An In atom (neighbours O at 2.07, 2.07, 2.11, 2.12 and 2.42 Å; nearest metal Ga at 3.16 Å; 4.35 Å from the defect) at an O vacancy with one H 2.4 Å away (charge 0; as H on metal; the missing O was bonded to 2 In and 1 Ga; the metals nearest to the vacant site are Ga at 1.7 Å, In at 2.0 Å, In at 2.6 Å, In at 3.1 Å and Ga at 3.5 Å) in amorphous In-Ga oxide (In:Ga = 1:2) was studied in DFT (r2SCAN) (remark: not checked against measurements; a learned potential made the glass; this method's Ga and In couplings were 30 to 70% too small in two measured radicals; the isotropic part lacks core polarization; this form is never the stable one in HSE06), where its isotropic ¹¹⁵In hyperfine coupling equals 86.5 MHz, its principal ¹¹⁵In hyperfine value (smallest in size) equals 84.6 MHz, its principal ¹¹⁵In hyperfine value (middle in size) equals 84.9 MHz and its principal ¹¹⁵In hyperfine value (largest in size) equals 89.9 MHz.

An In atom (neighbours O at 2.09, 2.09, 2.10, 2.12 and 2.27 Å; nearest metal Zn at 3.25 Å; 4.39 Å from the defect) at an O vacancy holding one H (charge 0; as H on metal; the missing O was bonded to 1 In, 2 Ga and 1 Zn; nearest metals Ga at 1.9 Å, Zn at 2.1 Å, Ga at 2.5 Å, In at 2.7 Å and Ga at 3.3 Å) in amorphous In-Ga-Zn-O (In:Ga:Zn = 2:3:1) was studied in LAK on r2SCAN geometries (remark: not checked against measurements; a learned potential made the glass; it may ionize in a larger cell; the isotropic part lacks core polarization; this form is never the stable one in HSE06), where its isotropic ¹¹⁵In hyperfine coupling equals 303 MHz, its principal ¹¹⁵In hyperfine value (smallest in size) equals 299 MHz, its principal ¹¹⁵In hyperfine value (middle in size) equals 299 MHz and its principal ¹¹⁵In hyperfine value (largest in size) equals 311 MHz.

An In atom (neighbours O at 2.07, 2.12, 2.12, 2.18 and 2.18 Å; nearest metal Zn at 2.91 Å; 4.66 Å from the defect) at an O vacancy with one H 3.4 Å away (charge 0; as H on metal; the missing O was bonded to 1 Ga and 3 Zn; the metals nearest to the vacant site are Zn at 1.8 Å, Ga at 1.8 Å, Zn at 2.9 Å, Zn at 3.4 Å and Zn at 3.4 Å) in amorphous In-Ga-Zn-O (In:Ga:Zn = 1:1:2) was studied in HSE06 on r2SCAN geometries (remark: not checked against measurements; a learned potential made the glass; this method's Ga and In couplings were 30 to 70% too small in two measured radicals; the isotropic part lacks core polarization; this form is never the stable one in HSE06), where its isotropic ¹¹⁵In hyperfine coupling equals 41.2 MHz, its principal ¹¹⁵In hyperfine value (smallest in size) equals 38.5 MHz, its principal ¹¹⁵In hyperfine value (middle in size) equals 39.0 MHz and its principal ¹¹⁵In hyperfine value (largest in size) equals 46.1 MHz.

Within DFT (r2SCAN), an In atom (neighbours O at 2.11, 2.13, 2.13, 2.16 and 2.21 Å; nearest metal Zn at 3.02 Å; 6.9 Å from the defect) at an O vacancy holding one H (charge 0; as H on metal; the missing O was bonded to 2 Ga and 1 Zn; nearest metals Ga at 1.8 Å, Ga at 1.8 Å, In at 3.0 Å, Zn at 3.1 Å and Zn at 4.0 Å) in amorphous InGaZnO4 of low density (5.24 g/cm³) (remark: not checked against measurements; a learned potential made the glass; this method's Ga and In couplings were 30 to 70% too small in two measured radicals; the isotropic part lacks core polarization; this form is never the stable one in HSE06) is found to have an isotropic ¹¹⁵In hyperfine coupling of 42.2 MHz, a principal ¹¹⁵In hyperfine value (smallest in size) of 41.5 MHz, a principal ¹¹⁵In hyperfine value (middle in size) of 41.5 MHz and a principal ¹¹⁵In hyperfine value (largest in size) of 43.7 MHz.